Compound, Symmetry, Case, experiment, Theory, Remark, Result
Mn6RuPd, Pm-3, on the lattice of V6RuPd, -, r²SCAN, doubtful, mean nearest-neighbour (NN) spacing 2.446 angstrom; ⟨d⟩ from the Mn site to its 14 NNs 2.769 angstrom
Tl2AsBi, I-42d, -, -, GGA-PBEsol, -, mean density of states in a window of roughly ±0.2 eV centred on EF 0.174 states/eV per atom
Ba2ZrSnS6, Pmn21, -, -, r²SCAN, -, formation enthalpy -1.69 eV per atom
Zr7Te, Fm-3m, -, -, GGA-PBEsol, without LO-TO splitting, highest phonon wavenumber at q = 0 (without LO–TO splitting) 209 cm^-1
MgZrS2, P63/mmc, -, -, MACE-MPA-0+D3(BJ) (machine-learned potential), -, formation enthalpy -1.60 eV per atom
Ag2CdSnTe4, I-42m, +1% uniaxial strain along [001], -, r²SCAN, -, unit-cell parameter a 6.428 angstrom; unit cell dimension c 13.16 angstrom; density 5.846 g cm⁻³; mean nearest-neighbour (NN) spacing 2.793 angstrom; shortest Ag–neighbor distance in the first coordination shell 2.781 angstrom; distance from Ag to its farthest first-shell neighbor 2.781 angstrom
InCuFe2S4, I-42m, -, -, PBEsol+DMFT, -, highest long-lived on-site d-electron moment in the paramagnetic (PM) phase 2.879 Bohr magnetons; maximum short-time (τ = 0) d-shell moment 3.026 Bohr magnetons
RbLiIrCl6, P312, -, -, MACE-MPA-0 (machine-learned potential), -, bulk modulus B0 13 GPa
BeHgZn3Se5, C222, "C2-ordered, unlike-pair fraction 40%", -, HSE12, doubtful: it includes the strain energy of another functional's geometry, energy relative to the Imm2 ordering with 40% unlike pairs 1.620 meV atom⁻¹
B2 TiCo, Pm-3m, -, "band gap 0 eV (a metal, no gap)", GGA-PBEsol, -, calculated energy gap 0.00 eV
HfV2Te4, Cm, -, -, r²SCAN, -, ⟨d⟩ from the Hf site to its 9 NNs 3.099 angstrom
K2In2O2TeS, Pmm2, -, -, SevenNet-0 (machine-learned potential), without LO-TO splitting, highest phonon wavenumber at q = 0 (without LO–TO splitting) 366 cm^-1
ZrTaSTe3, P3m1, -, -, SCAN+rVV10, -, mean density of states in a window of roughly ±0.2 eV centred on EF 0.612 states/eV per atom
TaWC2, Imm2, -, -, MACE-MPA-0 (machine-learned potential), -, volume 10.9 Å³/atom
Li5NBr2, Immm, +1.5% biaxial strain in the (001) plane, -, MACE-MPA-0 (machine-learned potential), -, volume 17.7 Å³/atom
HfWB2, Amm2, -, -, PET-OMat-S (machine-learned potential), -, volume 11.5 Å³/atom